Calculated properties

Crystal	Symmetry	Case	Functional	Remark	Result
dissociation of adsorbed HCOOH into COOH* and H* on Ru(0001) bearing 1.3 hexafluoroacetylacetonate per nm²	-	1.59 nm² cell, hfac: hexafluoroacetylacetonate	rev-vdW-DF2	this method missed its lab check on clean surfaces' barriers; the clean surface's cell may differ in width	ΔΔE_TS (covered − clean, each vs. gas phase) -0.11 eV
AbbA BccB → AbbA CaaC sliding of GaSe-type In2SSe (Se-In-In-S from the bottom) on GaSe-type In2SSe (S-In-In-Se from the bottom)	-	sites lettered from the bottom, anions in capitals	r²SCAN+rVV10	not checked against measurements	lattice const. (fixed to the 1L value) 3.930 Å; magnitude of the electrostatic potential step across a lone GaSe-type In2SSe layer on this lattice 0.173 V; change in the electrostatic potential jump, upper minus lower vacuum 12.6 mV; half the magnitude of the change in 2D out-of-plane polarization on switching 0.056 pC/m; binding energy between the layers 14.91 meV/Å²; barrier height along the sliding path 16.67 meV per unit cell
GaInO4Zn	-	primary O recoil, layered, Ga/Zn-ordered structure, axes b < a < c, bonded to 2 Ga and 2 Zn, 182-atom cell at 0 K, kicked about 3° off [-100], 58° from pointing at a bonded neighbour, on a line that passes 0.5 Å from the Ga atom 3.9 Å ahead	r²SCAN molecular dynamics	-	peak kinetic energy of any non-PKA atom (11.9 eV recoil) 0.7 eV; peak kinetic energy of any non-PKA atom (14.3 eV recoil) 0.8 eV; peak kinetic energy of any non-PKA atom (17.2 eV recoil) 1.8 eV; peak kinetic energy of any non-PKA atom (20.6 eV recoil) 3.3 eV
rearranged form of amorphous Si3N4 with NH2 and NH	-	one impact of a neutral 25 eV Ne atom, incident along the normal, aimed at a point 0.1 Å from the highest Si atom, on a line that passes 0.60 Å from H 0.7 Å above the top and 0.66 Å from N at the top, slab at 0 K	r²SCAN molecular dynamics	one trajectory, not a mean; a learned potential made the glass	max. Ne depth relative to the highest host atom (positive below, negative above) 0.01 Å; projectile–H distance of closest approach 1.25 Å; projectile–N distance of closest approach 1.46 Å; projectile–Si distance of closest approach 2.06 Å; max. recoil KE of any Si slab atom 1.01 eV; max. recoil KE of any N slab atom 11.12 eV
monoclinic HfO2	-	Ca–N complex (Ca_Hf–N_O), charge -2, spin 1/2, on the O site with 4 Hf at a mean 2.20 Å, about C1 symmetry	DFT-HSE06	-	net unpaired spin on all calcium atoms combined 0.03 electrons; net unpaired spin on all hafnium atoms combined -0.01 electrons; net unpaired spin on all nitrogen atoms combined 0.83 electrons; net unpaired spin on all oxygen atoms combined 0.15 electrons
MoP	P-6m2	interstitial C, most stable site, C next to 3 Mo and 6 P, C taken from CH4 with release of H2	DFT-r2SCAN	not checked against measurements	dissolution energy neglecting zero-point vibrations 5.27 eV; ZPE-corrected solution energy 4.70 eV
tetragonal GeO2	-	interstitial Ag atom	G₀W₀@r²SCAN + r²SCAN relaxation energies	a lower state may be missing; less sure for a partly filled d or f shell; an unsure finite-size correction; the host's gap may be too narrow; not converged with the cell's size; not checked against measurements	(3+/2+) thermodynamic transition level above the valence band edge 0.76 eV
rearranged form of α-cristobalite SiO2(101) with NH2, after replacing 0.6 NH2 per nm² by F	-	reaction NH2(surface) + HF(g) → F(surface) + NH3(g), 1.63 nm² cell	r²SCAN+rVV10	not checked against measurements; the surface is metastable, as it has a lower form	mean reaction energy between zero coverage and this coverage -0.82 eV
F-substituted 2H-MoTe2 (P63/mmc, 6.25% of the Te sublattice, 1.6×10²¹ dopants/cm³)	-	bulk layered crystal, periodic array of neutral dopants, at the undoped r2SCAN+rVV10 lattice, site symmetry 3m, no spin-orbit coupling	r²SCAN on r²SCAN+rVV10 geometries	not checked against measurements; another form is close in energy, and other methods may prefer it	fluorine character of the conduction band edge 0.3 %; exchange splitting of the conduction band minimum (minority minus majority spin) 0.067 eV
a (111) superlattice of perovskite BaTiO3 and BaSnO3	-	1 and 1 cation planes in turn, stress-free, space group Fm-3m, pseudocubic axes a ≤ b ≤ c	r²SCAN+rVV10	this method missed its lab check	ω_soft (E ∥ a) 154 1/cm; frequency of the b-polarised soft phonon 154 1/cm; soft-mode frequency (E ∥ c) 154 1/cm; soft-mode fraction of the ionic dielectric tensor component ε_ion,aa 0.16; fraction of the b-axis ionic permittivity due to the soft mode 0.16; soft-mode fraction of the ionic dielectric constant along c 0.16
monoclinic HfO2(010) between TiN(001) electrodes with 7.5 more O per nm²	-	added N atom (bonded to 1 N at 1.40 Å and 3 Ti at 2.04 to 2.16 Å; in the electrode's outer plane) at interstitial N (in the electrode's outer plane) in a stack	LAK ΔSCF on r²SCAN geometries	atoms' shifts narrowly missed their lab check; one small model of the interface; includes a wider rearrangement of the stack	N 1s BE (vs. EF, calibrated to one measured line) 397.34 eV; N 1s CLS vs. the average BE in the defect-free electrode interior 0.34 eV
(Ga, P) co-doped monoclinic Hf0.5Zr0.5O2 (P21/c) with 3.12% Ga and 3.12% P on the cation sites	-	stress-free, one quasi-random Hf15Zr15GaPO64 cell	DFT-PBEsol	not checked against measurements	average high-frequency dielectric constant ε∞ 5.03
SiO2-covered 4H-SiC(1-100)	-	Si dangling bond (backed by three C) (charge -1; 0.2 Å into the 4H-SiC from the interface; nearest its centre are Si at 0.0 Å, C at 1.9 Å and C at 2.0 Å) in a stack	PBEsol on HSE06 geometries	atoms' shifts narrowly missed their lab check; one small model of the interface	initial-state Si 2p binding energy shift due to the defect, for a single atom 0.0 Å from the defect centre -1.43 eV; initial-state C 1s binding energy shift due to the defect, for a single atom 1.9 Å from the defect centre -0.89 eV; initial-state ΔBE(C 1s) due to the defect (single atom, lower ΔBE of 2 site types 2.0 Å from defect center) -0.80 eV; defect-induced ΔEB(C 1s) (initial state, one atom 2.0 Å from the defect center, higher of 2 distinct values there) -0.61 eV; initial-state O 1s binding energy shift due to the defect, for a single atom 2.6 Å from the defect centre -0.81 eV; defect-induced Si 2p XPS binding energy shift in the initial-state approximation, averaged over the 2 atoms forming the lower-valued of 2 sets located 3.1 Å from the center of the defect -0.60 eV
Ge-I	-	substitutional Pt dopant, at the measured lattice, charge -1, spin 1/2, about Cs symmetry, nucleus: Ge with 4 Ge at 2.44 to 2.45 Å, 4.02 Å from the atom with the most spin, mean of 2 alike	PBEsol on HSE06 geometries	not a gapped ground state in this method; sensitive to the k-mesh	integrated spin magnetization in the atom's Voronoi volume 0.023 electrons
gaseous Hf(OiPr)4	-	name: tetraisopropoxohafnium	binary-encounter-Bethe (BEB) theory on G0W0 levels//ωB97X-D3(BJ)	not checked against measurements	total EI cross section (70 eV) 47.1 Å²; total EI cross section (100 eV) 46.2 Å²; total EI cross section (200 eV) 37.1 Å²; total EI cross section (500 eV) 22.0 Å²; total EI cross section (1000 eV) 13.4 Å²
single Si adatom on uncoated MgO(100)	-	-	r²SCAN+rVV10	-	closest O separation at the energetically most favourable adsorption site 1.81 Å; adatom z coordinate at its ground-state site, with the clean surface's topmost atom at z = 0 1.90 Å; Bader charge q in the most favorable site 0.03 e; magnitude of the adatom's Hirshfeld magnetic moment (spin only) at the lowest-energy site 1.28 μ_B